DFT results

HfTiN (Cmmm), -2.4% uniaxial strain along [010] by MACE-MPA-0 (machine-learned potential) => ΔE vs. the undeformed cell 7.634 meV/atom, uniaxial stress (+ tensile, − compressive) -7.573 GPa
K2HgTiTe4 (I-42m), -4.5% biaxial strain in the (001) plane, other dimensions held by PBE => ΔE vs. the undeformed cell 20.26 meV/atom, mean in-plane stress (negative in compression) -2.269 GPa
Ge2Y2Te5 (P-3m1), +3% biaxial strain in the (0001) plane, other dimensions held by rev-vdW-DF2 => ΔE vs. the undeformed cell 13.59 meV/atom, mean in-plane stress (negative in compression) 2.262 GPa
ordered Sn0.75Si0.25C (P-43m), +1.5% biaxial strain in the (001) plane by PBE => ΔE vs. the undeformed cell 4.849 meV/atom, mean in-plane stress (negative in compression) 3.535 GPa
Hf4ZrNbN6 (P3m1), -3% biaxial strain in the (0001) plane by PET-OMat-S (machine-learned potential) => ΔE vs. the undeformed cell 26.72 meV/atom, mean in-plane stress (negative in compression) -12.84 GPa
CrGa4 (C2/m), -1% biaxial strain in the (001) plane by PET-OMat-S (machine-learned potential) (remark: doubtful: it relaxed to a cell whose proportions differ from the given one's by over 8%) => ΔE vs. the undeformed cell 1.519 meV/atom, mean in-plane stress (negative in compression) -1.628 GPa
Mo2SiGe3 (Pm), +3% biaxial strain in the (001) plane, other dimensions held by PET-OMat-S (machine-learned potential) => ΔE vs. the undeformed cell 28.59 meV/atom, mean in-plane stress (negative in compression) 9.111 GPa
MnFe2Co4Ni5 (Pmmm), +3.6% uniaxial strain along [001] by PBEsol (remark: doubtful) => ΔE vs. the undeformed cell 6.748 meV/atom